Q: What does PBE+D3 give for In5Ga3Se5S3 (Pm)?
A: The calculated E_g is 0.46 eV.

Q: What does r2SCAN give for WMo3 (Cmmm) ([010] axis strained uniaxially by -4.5%)?
A: The calculated E_g is 0.00 eV.

Task: estimate the HSE06@PBE result for potassium hydrogen difluoride (I4/mcm) ([100] axis strained uniaxially by -0.75%).
Answer: calculated E_g 9.82 eV

Task: estimate the HSE06 result for cubic potassium hexachlorostannate(IV).
Answer: calculated E_g 3.73 eV

Task: estimate the PBEsol result for Sc4GaN5 (R-3m).
Answer: calculated E_g 0.26 eV

Task: estimate the PBE0 result for HfSSe (P3m1) (under biaxial strain of +3% in the (0001) plane).
Answer: calculated E_g 2.17 eV

Q: What does r2SCAN give for SnSi5C3Ge3 (P3m1)?
A: The calculated E_g is 0.00 eV.

Q: What does LDA give for In3AlO6 (R3) (under biaxial strain of +0.8% in the (0001) plane)?
A: The calculated E_g is 1.82 eV.

Task: estimate the PBE result for Tl3ClBr2 (P-6m2) (under biaxial strain of +1.2% in the (0001) plane).
Answer: calculated E_g 2.10 eV

Q: What does HSE03 give for Mg4SeTe3 (P-4m2)?
A: The calculated E_g is 2.83 eV.

Q: What does PBE give for NaFeNb2O6 (P4/mmm) (under 5 GPa)?
A: The calculated E_g is 0.00 eV.

Task: estimate the HSE06 result for cubic sodium selenoantimonate (I-43m) (under biaxial strain of +1.2% in the (001) plane).
Answer: calculated E_g 1.88 eV

Q: What does GW (G0W0 from PBEsol) give for H2SeO3 (P1) (under 6 GPa)?
A: The calculated E_g is 6.06 eV.

Q: What does PBE+D3(BJ) give for In2TeSe (Cm) (under biaxial strain of -2.4% in the (001) plane)?
A: The calculated E_g is 0.62 eV.

Task: estimate the HSE06@PBE result for Cd2SeTe (R3m).
Answer: calculated E_g 0.84 eV

Q: What does HSE06+D3(BJ)-ATM give for Ba3In2O5F2 (I4/mmm)?
A: The calculated E_g is 3.32 eV.